Calculations on SnMgCa2BaSiO8 in P3 with MACE-MPA-0 (machine-learned potential) (remark: doubtful: the cell and its end members may not have kept one structure) yield an enthalpy of mixing ΔH_mix from the P-3 end members BaCa2MgSi2O8 and BaCa2MgSn2O8 of 30.16 meV atom⁻¹.